Computed values

Calculations on a free-standing 2.95 nm thick (110) film of RuAl (Pm-3m) (14 atomic layers, with 7.9 H atoms/nm² adsorbed in an ordered layer on the top face, 300 K, current along [1-10]) with PBEsol on rescaled r2SCAN geometries (remark: not checked against measurements; a slightly lower magnetic state may exist) yield a ballistic conductance per unit width of 32.4 G₀/nm, an area-normalized ballistic conductance of 0.851 ×10¹⁵ S/m², a Sharvin conductance per unit area relative to the bulk value of 0.621 and a conductivity relative to bulk at the same constant relaxation time of 0.526. Calculations on a free-standing 0.35 nm thick (10-10) film of VSi2 (P6222) (5 atomic layers, both faces Si-terminated and cut 0.64 Å above the next Si layer, 300 K, current along [0001]) with r²SCAN (remark: not checked against measurements; magnetic here, unlike the bulk, perhaps spuriously; functionals differ widely on its moments) yield a ballistic conductance per unit width at E − EF = -0.2 eV of 2.98 G₀/nm, a ballistic conductance per unit width at E − EF = -0.1 eV of 3.28 G₀/nm, a ballistic conductance per unit width at E − EF = +0.1 eV of 3.40 G₀/nm and a ballistic conductance per unit width at E − EF = +0.2 eV of 3.17 G₀/nm. With r²SCAN, we obtain for a freestanding 0.61 nm thick membrane with (111) surface orientation, made of cubic CoSi₂ (Fm3̄m) (6 atomic layers, both faces Si-terminated and cut 0.77 Å above the next Co layer, with 8.2 N atoms/nm² adsorbed in an ordered layer on the top face, 300 K, current along [10-1]) (remark: not checked against measurements; the adsorbed layer is unstable against desorbing as molecules) a ballistic conductance per unit width of 5.11 G₀/nm, an area-normalized ballistic conductance of 0.645 ×10¹⁵ S/m², a Sharvin conductance per unit area relative to the bulk value of 0.808, a conductivity relative to bulk at the same constant relaxation time of 0.409 and a ballistic conductance relative to the clean film along the same crystal direction of 0.607. With RPBE on rescaled r2SCAN geometries, we obtain for a freestanding 0.56 nm thick membrane with (001) surface orientation, made of orthorhombic NiSi (Pnma) (8 atomic layers, both faces Si-terminated and cut 0.59 Å above the next Ni layer, 300 K, current along [100]) (remark: not checked against measurements; a slightly lower magnetic state may exist) a ballistic conductance per unit width of 4.60 G₀/nm, an area-normalized ballistic conductance of 0.629 ×10¹⁵ S/m², a Sharvin conductance per unit area relative to the bulk value of 0.987 and a conductivity relative to bulk at the same constant relaxation time of 0.560.